First-principles data

At the PBEsol level, Mg<sub>2</sub>SiS<sub>4</sub> [P-3m1] (+2% strain applied along the [11-20] axis) shows a mean electron mass of 0.32 electron masses. At the r²SCAN level, ordered BaMg<sub>0.5</sub>Cd<sub>0.5</sub>As<sub>2</sub> [I-4m2] (in the Ba<sub>2</sub>MgZnAs<sub>4</sub> lattice) shows a mean distance to the nearest neighbour of 2.910 Å and a mean distance from the Cd site to its 8 nearest neighbours of 2.815 Å. According to r²SCAN, Rh<sub>2</sub>NpGe<sub>2</sub> [I4/mmm] (under biaxial strain of +1.5% in the (110) plane) has a density of states within about 0.2 eV of the Fermi level of 0.542 states/eV per atom, a spin polarisation near the Fermi level of 20.81 % and a largest spin moment on one atom of 3.927 μB. According to OFR2, Ga<sub>4</sub>Fe<sub>5</sub>Mn [P4/mmm] (remark: doubtful: it includes the strain energy of another functional's geometry) has an energy of formation of -0.01 eV per atom. At the LDA level, CrTi<sub>2</sub>N<sub>3</sub> [I4/mmm] shows a density of states within about 0.2 eV of the Fermi level of 0.395 states/eV per atom, a spin polarisation near the Fermi level of 0.95 % and a largest spin moment on one atom of 1.775 μB. At the r²SCAN level, LaInGe<sub>2</sub>O<sub>7</sub> [C2/m] shows a calculated band gap of 3.43 eV. According to LDA, RbSbV<sub>2</sub>O<sub>6</sub> [I-42m] (remark: doubtful: it includes the strain energy of another functional's geometry) has an energy of formation of -2.11 eV per atom. According to HSE06, SnZrSi<sub>2</sub>O<sub>8</sub> [I-4] (under biaxial strain of +1.5% in the (001) plane) has a calculated smallest direct gap of 4.622 eV and a median energy of the optical transitions of 11.34 eV. According to PBEsol, tellurium dioxide (TeO<sub>2</sub>) [C2/c] has a mean electron mass of 0.47 electron masses. At the LDA level, PtNbS<sub>3</sub>Se [P3m1] shows a calculated band gap of 0.00 eV. At the PET-OMat-S (machine-learned potential) level, Co<sub>2</sub>CuHf<sub>3</sub> [P-3m1] shows a bulk modulus of 145 GPa. According to PET-OMat-S (machine-learned potential), GaGeP [P3m1] has an energy of formation of -0.24 eV per atom. According to MACE-MPA-0 (machine-learned potential), NiTaGe [P4/nmm] has a volume of 14.7 Å³ per atom. According to r²SCAN, Nb<sub>6</sub>Al<sub>2</sub>MgC<sub>3</sub> [Cm] (Cm-ordered, unlike-pair fraction 67%) has a density of states within about 0.4 eV of the Fermi level of 0.362 states/eV per atom. At the r2SCAN+rVV10 level, In7P4As3 [R3m] (R3m order with 14% unlike pairs) (remark: doubtful: it includes the strain energy of another functional's geometry) shows an energy of formation of -0.35 eV per atom. At the LDA level, full-Heusler ZrCo2Ga [Fm-3m] shows a net moment of 0.19 μB per atom. According to LDA, AlTi<sub>2</sub>N [P6<sub>3</sub>/mmc] (uniaxial [0001] strain of +1.6%, laterally clamped) has a density of states within about 0.2 eV of the Fermi level of 0.470 states/eV per atom. According to r²SCAN, Co<sub>8</sub>W<sub>3</sub>Nb [P-4m2] has a density of states within about 0.4 eV of the Fermi level of 1.035 states/eV per atom, a spin polarisation near the Fermi level of -22.57 % and a largest spin moment on one atom of 1.878 μB. According to MN12-SX, cubic magnesium germanide (under biaxial strain of -1% in the (111) plane) has a calculated band gap of 0.67 eV. As measured, unstrained Mg2Ge (antifluorite, Fm-3m) has a band gap of 0.54 eV (298 K, indirect). According to MACE-MPA-0 (machine-learned potential), ordered Hf<sub>0.75</sub>Ti<sub>0.25</sub>TaSi [Amm2] (under biaxial strain of -2% in the (001) plane) has a volume of 16.6 Å³ per atom. According to r2SCAN+rVV10, ZrIn<sub>2</sub>Se<sub>3</sub> [P2<sub>1</sub>/m] (under biaxial strain of -2.4% in the (010) plane) has an energy relative to the unstrained cell of 6.459 meV/atom and a mean in-plane stress, positive in tension of -1.653 GPa. According to rVV10, Cu<sub>2</sub>TeI<sub>6</sub> [R-3] (remark: doubtful) has a mean electron mass of 0.45 electron masses. According to PBEsol+DMFT, SnRu<sub>2</sub>BaO<sub>6</sub> [P4/mmm] has a largest lasting moment of a d shell in the paramagnet of 0.964 μB, a largest instantaneous moment of a d shell of 1.731 μB and a mass enhancement of the quasiparticles of 2.074. At the r²SCAN level, TaLaSr<sub>2</sub>O<sub>6</sub> [C2/m] shows a hole mass (harmonic mean over directions) of 3.224 m_e.